Q: What does transition-state theory on HSE06-D3(BJ)//r²SCAN+rVV10 give for the reaction SiMe2Cl2 → SiC2H6Cl* + Cl* (SiMe2Cl2 = dichlorodimethylsilane) on amorphous Si3N4 with 4.3 NH2 and 4.3 NH per nm² (1.16 nm² cell, gas at 10 Pa) (remark: r2SCAN+rVV10 missed its lab check on sticking probabilities; its edge-sharing tetrahedra may be unusually reactive; one patch of a glass that a learned potential made; the product can fall back, so it assumes a further step that takes 1 s; the slab has a lower form; with estimated vibrations)?
A: The log10 of the net rate per site in s⁻¹, ignoring competing reactions (150 °C) is -3.2, the log10 of the net rate per site in s⁻¹, ignoring competing reactions (250 °C) is -4.5, the log10 of the net rate per site in s⁻¹, ignoring competing reactions (350 °C) is -6.0 and the log10 of the net rate per site in s⁻¹, ignoring competing reactions (450 °C) is -7.1.

Q: What does transition-state theory on HSE06-D3(BJ)//r²SCAN+rVV10 give for the reaction Ru(PhEt)(Et-chd) → Ru(PhEt)* + Et-chd (Ru(PhEt)(Et-chd) = (1-ethyl-1,4-cyclohexadiene)(ethylbenzene)ruthenium) at a full inhibitor layer of butylphosphonic acid (bound by BuPO3H2 + OH* → PC4H10O3* + H2O; 3.4 per nm²), less one molecule per cell, on a-SiO2 with an OH site density of 4.1 sites/nm² (A = 1.45 nm², P = 10 Pa) (remark: not checked against measurements; from a constrained structure, not a true saddle; one patch of a glass that a learned potential made; the constraint may raise the top; the separated products may be too high; the slab has a lower form; the true top may be higher; with estimated vibrations)?
A: The log10 of the net rate per site in s⁻¹, ignoring competing reactions (150 °C) is -27.9, the log10 of the net rate per site in s⁻¹, ignoring competing reactions (250 °C) is -23.0 and the log10 of the net rate per site in s⁻¹, ignoring competing reactions (350 °C) is -19.6.

Task: estimate the transition-state theory on r²SCAN+rVV10 result for the reaction [C3H7O]* + Hf(NMe2)4 → NMe2* + [C3H7O]Hf(NMe2)3 (Hf(NMe2)4 = tetrakis(dimethylamido)hafnium) at a full inhibitor layer of isopropanol (bound by iPrOH → C3H7O* + ½ H2; 3.8 per nm²) on bare Ru(0001) surface (A = 1.57 nm², P = 10 Pa) (remark: not checked against measurements; from a constrained structure, not a true saddle; the separated products may be too high; the top may be a constrained point on the way into the layer; with estimated vibrations).
Answer: log10 of the net rate per site in s⁻¹, ignoring competing reactions (150 °C) -16.1, log10 of the net rate per site in s⁻¹, ignoring competing reactions (250 °C) -14.3 and log10 of the net rate per site in s⁻¹, ignoring competing reactions (350 °C) -13.0